Calculated properties

Task: estimate the derived from G0W0 with the Bethe-Salpeter equation (from r2SCAN) result for RbLiS [P4/nmm, no. 129].
Answer: theoretical absolute difference between the optical band gap and 3.1 eV 1.32 eV